(110) surface of molybdenum carrying 3.6 F per nm² on the terrace, etch step *MoF2 + *F → MoF3(g) (the Mo is an adatom, and takes F from the terrace), 1.12 nm² supercell by RPBE//r²SCAN+rVV10 (remark: not checked against measurements; a structure isn't fully relaxed; its electronic state is in doubt) -> reaction energy (to the adsorbed products, before desorption) 0.71 eV